| formula | space group | system | method | remark | result |
|---|---|---|---|---|---|
| Ca2RhAl3 | R-3m | neutral Rh_Al, 24-atom host supercell | HISS | - | mean density of states in a window of roughly ±0.4 eV centred on EF 0.408 states/eV per atom |
| VMoAs4 | Cm | P_As (next to 3 As, 2 Mo and 1 V), substitution level 1/24 | DFT-PBEsol | - | mean density of states in a window of roughly ±0.4 eV centred on EF 0.443 states/eV per atom |
| YbSb2O4Cl | P4/mmm | - | hybrid DFT (HSE06) | - | mean density of states in a window of roughly ±0.4 eV centred on EF 0.267 states/eV per atom |
| Sr2IrAuC | P4/mmm | Si_C, substitution level 1/6 | DFT (r2SCAN) | - | mean density of states in a window of roughly ±0.4 eV centred on EF 0.341 states/eV per atom |
| CeCuOS | P4/nmm | - | DFT-PBEsol | - | mean density of states in a window of roughly ±0.4 eV centred on EF 1.618 states/eV per atom; spin polarisation in the vicinity of the Fermi level 76.46 %; maximum atom-resolved spin moment 0.780 μ_B |
| CaMg14Zr | P-6m2 | neutral V_Mg (next to 1 Ca, 10 Mg and 1 Zr), 32-atom host supercell | DFT (LDA) | doubtful | mean density of states in a window of roughly ±0.4 eV centred on EF 0.536 states/eV per atom |
| Fe2Si3 | P-3m1 | Ru_Fe, substitution level 1/18 | optB86b-vdW | - | mean density of states in a window of roughly ±0.4 eV centred on EF 0.611 states/eV per atom |
| AuCu4Sn3 | Pmm2 | Pt substituting for Au, 1 in 4 | DFT (r2SCAN) | - | mean density of states in a window of roughly ±0.4 eV centred on EF 0.395 states/eV per atom |
| Ca4Au5Si3 | Cm | neutral V_Ca (next to 6 Au, 4 Ca and 6 Si), 36-atom host supercell | hybrid DFT (HSE06) | - | mean density of states in a window of roughly ±0.4 eV centred on EF 0.273 states/eV per atom |
| ZrV6MnFe | Cm | - | hybrid DFT (HSE06) | - | mean density of states in a window of roughly ±0.4 eV centred on EF 0.654 states/eV per atom |
| ZrCuAl2 | C2/m | Ti_Zr (16-fold site), substitution level 1/9 | hybrid DFT (HSE06) | - | mean density of states in a window of roughly ±0.4 eV centred on EF 0.238 states/eV per atom |
| Pd7ZnSb2As2 | C2/m | - | DFT-PBEsol | - | mean density of states in a window of roughly ±0.4 eV centred on EF 0.460 states/eV per atom |